Task: estimate the r2SCAN+rVV10 result for the Mo(110)/wz-Al$_{0.67}$Sc$_{0.33}$N(0001)/Mo(110) heterostructure under short-circuit conditions (8 cation planes thick, ordered alloy with zigzag chains of the rarer cation, bcc Mo strained to fit the film, abrupt single-domain model, with Al in place of the metal of the electrode's first plane at its top interface, polarized away from the top interface) (remark: not checked against measurements).
Answer: average out-of-plane polar displacement of cations relative to anions in the bulk 0.50 Å

Task: estimate the PBEsol on HSE06 geometries result for a pair made of gallium at the silicon position and titanium at the silicon position (Ga$_{\mathrm{Si}}$–Ti$_{\mathrm{Si}}$) in 4H-SiC (P6$_3$mc, #186) (4H polytype, charge 0, spin 1/2, on the hexagonal site of Si and the quasi-cubic site of Si, about Cs symmetry, nucleus: Ti with 4 C at 1.97 to 2.01 Å, part of the defect, 3.7 Å from the atom with the most spin) (remark: transition-metal guests' couplings missed their lab check; probably depends on the cell's size).
Answer: ⁴⁷Ti isotropic hyperfine coupling constant 0.17 MHz and axial component of the ⁴⁷Ti hyperfine tensor, (A∥ − a$_{iso}$)/2 -0.11 MHz

Q: What does TASK give for an interstitial O atom near the interface of an Al$_2$O$_3$ layer on Ge(001) (0.6 Å into the Ge from interface 2, the lower (001) face of Ge against Al2O3, bonded to 2 Ge at charge 0, bonded to 1 Al + 2 Ge at charge -2) (remark: one site in one model; not converged with the cell's size; the same calculation in HSE06 missed its lab check)?
A: The defect level (0/-2) above E$_V$ of germanium is 0.71 eV.

Task: estimate the rev-vdW-DF2 result for the reaction Si3H8* → SiH3SiH2SiH2* + H* on Si-terminated C54-TiSi2(111) precovered with 3.7 N(CH3)2 per nm² (1.36 nm² cell) (remark: this method missed its lab check on clean surfaces' barriers; an adsorbed state may be short-lived; it may split as it lands; the surface itself rearranges; the layer rearranges into a higher form than its reference, and a lower one may exist).
Answer: activation energy from the adsorbed reactant 0.89 eV

Task: estimate the r2SCAN result for P at a vacancy trap on the Mo sublattice of MoN (Pnma, #62) (remark: not checked against measurements; the small cell strains the interstitial, raising its energy).
Answer: log₁₀(N$_{vac}$/N$_{host}$) for a trapped P fraction of 0.5 at T = 100 °C -25.8, log₁₀(N$_{vac}$/N$_{host}$) for a trapped P fraction of 0.5 at T = 400 °C -14.3 and log₁₀(N$_{vac}$/N$_{host}$) for a trapped P fraction of 0.5 at T = 800 °C -9.0

Task: estimate the ωB97M-V/SMD//B3LYP-D4 result for the oxidation of the Ge–Si bond in Ge(SiH$_3$)$_3$-SiH$_3$ (a cluster model of SiGe) by aqueous H$_2$O$_2$ in the presence of F⁻ (stepwise oxidation mechanism, with 3 additional explicit waters, etchant as a preformed complex at 1 M) (remark: this method missed its lab check; ωB97M-V's barriers for Ge and SiGe are far above those from measured etch rates).
Answer: gas-phase electronic energy term in the Gibbs free energy barrier ΔG‡ at 25 °C -19.0 kJ mol⁻¹, implicit solvation contribution to the free energy barrier at 25 °C 64.3 kJ mol⁻¹, ΔZPE‡ at 25 °C -5.0 kJ mol⁻¹, thermal enthalpy contribution to the Gibbs free energy of activation at 25 °C 7.1 kJ mol⁻¹ and entropy correction (-TΔS) to the Gibbs activation energy at 25 °C 36.3 kJ mol⁻¹

Q: What does binary-encounter-Bethe (BEB) theory on G0W0 levels//ωB97X-D3(BJ) give for gaseous ZnMe (name: methylzinc) (remark: not checked against measurements)?
A: The Maxwellian EII rate coefficient at kT_e = 2 eV is 5.4e-16 m³/s, the Maxwellian EII rate coefficient at kT_e = 3 eV is 2.8e-15 m³/s, the Maxwellian EII rate coefficient at kT_e = 5 eV is 1.3e-14 m³/s and the Maxwellian EII rate coefficient at kT_e = 10 eV is 5.6e-14 m³/s.

Task: estimate the r2SCAN+rVV10 on r2SCAN geometries result for one impact of a neutral 50 eV Ar atom on bare (100) face of Si$_{0.5}$Ge$_{0.5}$ reconstructed into a p(2×2) pattern of tilted dimers (impinging along the normal 0.1 Å from the centre of the widest gap in the top atoms, path 0.51 Å from Ge at depth 2.9 Å and 1.52 Å from Ge at depth 4.3 Å below the top, 0 K substrate) (remark: not checked against measurements; the slab is thin for this impact; not converged with the k-mesh; one trajectory, not a mean).
Answer: post-impact energy of the relaxed slab and all species leaving it, kinetic energy excluded, with respect to the original slab and the isolated projectile 7.83 eV

Q: What does HSE06 ΔSCF give for an O atom (bonded to 1 H at 0.98 Å and 2 Zr at 2.21 to 2.31 Å; bonded to the added H; 5.4 Å into the amorphous ZrO2 from the interface) at interstitial H (charge +1; 5.1 Å into the amorphous ZrO2 from the interface) in a stack of non-crystalline ZrO$_2$ layer over a non-crystalline Al$_2$O$_3$ underlayer (remark: atoms' shifts narrowly missed their lab check; one small model of the interface; includes a wider rearrangement of the stack)?
A: The O 1s XPS peak shift toward higher binding energy from the average position inside the amorphous ZrO$_2$ before the defect is introduced is 1.37 eV.

Q: What does r2SCAN+rVV10 give for an unsupported (10$\bar{1}$0)-oriented slab of 4 cation layers from the P-3m1 hexagonal polymorph of La$_2$O$_3$ (2 H$_2$O adsorbed per side per 48 Å², (2×1) surface unit cell, indices of the 3.9 × 3.9 × 6.1 Å bulk cell) (remark: not checked against measurements; sensitive to the arrangement of H; the k-mesh can miss a band edge)?
A: The electron affinity (E$_{vac}$ − bulk E$_C$), higher-E$_{vac}$ face is 1.34 eV and the electron affinity χ of the lower-E$_{vac}$ face, referenced to the bulk conduction band minimum is 1.12 eV.

Task: estimate the PBEsol on HSE06 geometries result for a silver interstitial defect (Ag$_{\mathrm{i}}$) in monoclinic HfO$_2$ (P2$_1$/c, #14) (charge 0, spin 1/2, about C1 symmetry, nucleus: O with 3 Hf at 2.15 to 2.16 Å and 1 Ag at 2.18 Å, 2.18 Å from the atom with the most spin) (remark: this charge is never the stable one).
Answer: ¹⁷O A$_{iso}$ -23.6 MHz, electron–nuclear dipolar coupling constant T for ¹⁷O (A∥ = A$_{iso}$ + 2T) -12.6 MHz and Voronoi atomic spin population ρ 0.080 electrons

Task: estimate the TASK on r2SCAN geometries result for Sn-doped InAs (F-43m, 6.25% of As sites substituted, 1.1×10²¹ cm⁻³) (neutral dopants in a periodic supercell, lattice constants fixed at the undoped r2SCAN+rVV10 values, without SOC) (remark: not checked against measurements; the mass is rough, as the band is strongly mixed).
Answer: zone-folding-corrected Fermi velocity ratio v$_F$(doped)/v$_F$(undoped band) 1.03

Task: estimate the HISS result for near-interface Zn_Hf in an a-HfO$_2$/a-InGaZn$_4$O$_7$ stack (distance to interface 1 = 5.9 Å, in a-HfO$_2$, O coordination number 6) (remark: one site in one model; includes a wider rearrangement of the stack; involves a charge at which the stack's own anions bond to each other; not converged with the cell's size; the same calculation in HSE06 missed its lab check).
Answer: defect effective U parameter centered on charge state -1 -0.82 eV

Task: estimate the r2SCAN+rVV10//rev-vdW-DF2 result for the formation of HCOO* and H* from HCOOH* on the Ru(0001) slab with Cp preadsorbed at a surface density of 1.9 nm⁻² (supercell area of 1.59 nm²) (remark: the same calculation in rev-vdW-DF2 missed its lab check on clean surfaces' barriers; any barrier to entering the layer is left out).
Answer: transition-state energy referenced to the vapor-phase reactant -0.79 eV

Task: estimate the r2SCAN result for wurtzite AlN co-doped with Mg (16.7% of cation sites) and Si (16.7% of cation sites) ((0001) layer, -1% biaxial strain, one quasi-random Al$_{32}$Mg$_8$Si$_8$N$_{48}$ structure, lowest polarization-inversion path found with no constraint on the path, 48 formula units) (remark: not checked against measurements).
Answer: ΔE$_{sw}$ (switching barrier) 85.1 meV per formula unit

Task: estimate the harmonic transition-state theory on rev-vdW-DF2 result for the splitting of surface-bound MoO$_2$Br$_2$ into surface-bound MoOBr$_2$ and one oxygen adatom on the molybdenum/silicon-terminated (110) face of tetragonal MoSi$_2$ (remark: this method missed its lab check on barriers; it probably has a faster way to split; no saddle, as the path falls straight to the products).
Answer: log10 of the forward rate constant in s⁻¹ at 200 °C 10.6, log10 of the forward rate constant in s⁻¹ at 300 °C 11.0, log10 of the forward rate constant in s⁻¹ at 400 °C 11.2, 300 °C reverse rate constant per site at unit coverages, log10(k/s⁻¹) 7.9 and log10 of the reaction probability per incident gas molecule at 300 °C 0.0

Task: estimate the HSE06 result for Cr on Ti's site in rutile TiO2 (P42/mnm) (charge +1, spin 1/2, about C1 symmetry, nucleus: O with 1 Cr at 1.84 Å and 2 Ti at 2.00 to 2.07 Å, 1.84 Å from the atom with the most spin).
Answer: ¹⁷O HFC principal value A$_{ii}$ (lowest in magnitude) 7.63 MHz, ¹⁷O A-tensor eigenvalue of intermediate magnitude -12.7 MHz, ¹⁷O A-tensor eigenvalue of largest magnitude 18.8 MHz and core spin-polarisation contribution to A$_{iso}$(¹⁷O) -2.05 MHz

Q: What does r2SCAN give for an O atom (bonded to 1 In and 2 Ga; 2.57 Å from the defect) at interstitial H (charge -1; as H on metal; nearest metals Zn at 1.6 Å, Ga at 1.9 Å, Ga at 3.0 Å, Ga at 3.1 Å and Ga at 3.2 Å) in amorphous In-Ga-Zn oxide (In:Ga:Zn = 1:2:1) (remark: such values missed their lab check; a learned potential made the glass; usually not the lowest form at this charge)?
A: The oxygen-17 quadrupolar coupling C_Q is 6.39 MHz and the EFG tensor asymmetry is 0.46.

Q: What does RPBE//rev-vdW-DF2 give for SiH$_4$* → SiH$_3$* + H* on the Ni-terminated (100) surface of δ-Ni$_2$Si (b < a < c setting) with 2.9 CH$_2$CHCH$_2$/nm² preadsorbed (supercell area of 1.05 nm²) (remark: the layer rearranges into a higher form than its reference, and a lower one may exist; no saddle was found on the path)?
A: The top of the proposed energy profile, referenced to the adsorbed reactant is 0.03 eV, the maximum energy along the proposed path relative to the separately adsorbed products is 0.06 eV, the highest energy on the proposed pathway, relative to the vapour-phase reactant is -0.42 eV and the change in peak energy of the proposed reaction pathway from the clean surface, both referenced to the gas phase is 0.66 eV.

Task: estimate the r2SCAN result for LiTaO3 (R3c) (LiNbO3-type structure, in biaxial tension in (11-20), equal strains in the plane, free along its normal).
Answer: energy relative to the unstrained crystal at 0.8% in-plane biaxial strain 1.1 meV per atom, energy relative to the unstrained crystal at 2% in-plane biaxial strain 7.4 meV per atom, energy relative to the unstrained crystal at 4% in-plane biaxial strain 28.3 meV per atom and energy relative to the unstrained crystal at 6% in-plane biaxial strain 59.4 meV per atom

Q: What does r2SCAN with half a core hole give for an O atom (neighbours Zn at 1.84 Å (which has 3 O), Zn at 1.85 Å (4 O), Zn at 1.96 Å (4 O)) in underdense amorphous InGaZnO$_4$ of density 4.75 g/cm³ (pristine structure from quench run 6, 1 eV line broadening, absolute energy scale set by the measured peak of ZnO) (remark: such values missed their lab check; a learned potential made the glass)?
A: The onset energy of the oxygen K-edge NEXAFS spectrum at the 0.25 Mb level is 531.58 eV, the O K-edge absorption centroid position in the 528–548 eV window is 538.90 eV, the 1st peak energy in O K-XANES (of 2 peaks) is 535.4 eV and the photon energy of O K-edge absorption peak 2 of 2 is 539.1 eV.

Q: What does transition-state theory with Eckart tunneling on PW6B95-D3(BJ)//ωB97X-D3(BJ) give for the protonolysis channel of the gas-phase TiBr$_4$ + CH$_3$C(O)OH reaction leading to Ti(CH$_3$C(O)O)Br$_3$ + HBr (remark: the same calculation in ωB97M-V missed its lab check on rates)?
A: The log10 of the bimolecular rate constant in cm³/(molecule·s) at 100 °C (high-pressure limit) is -15.9, the log10 of the bimolecular rate constant in cm³/(molecule·s) at 200 °C (high-pressure limit) is -15.5, the log10 of the bimolecular rate constant in cm³/(molecule·s) at 300 °C (high-pressure limit) is -15.2 and the log10 of the bimolecular rate constant in cm³/(molecule·s) at 400 °C (high-pressure limit) is -15.0.

Q: What does PBE0-D3(BJ)//ωB97X-D3(BJ) give for the gas-phase dissociative ionization e⁻ + Hf(NMe2)3(O2CH) → Hf(NMe2)3 + O2CH⁺ (rearranged) + 2 e⁻ (remark: not checked against measurements)?
A: The reaction threshold energy from thermochemistry at 0 K is 13.34 eV.

Q: What does HSE06 give for interstitial Co in 1T-HfS2 (P-3m1) (with the pure elements as reservoirs) (remark: a lower state may be missing; a hybrid suits this metal reservoir poorly; not checked against measurements)?
A: The defect formation energy at mid-gap is -0.98 eV, the thermodynamically stable charge state at E$_F$ = E$_{VBM}$ + E$_g$/2 is 2 e, the formation energy (charge +2, Fermi level at VBM) is -2.85 eV and the formation energy (charge +1, Fermi level at VBM) is -1.88 eV.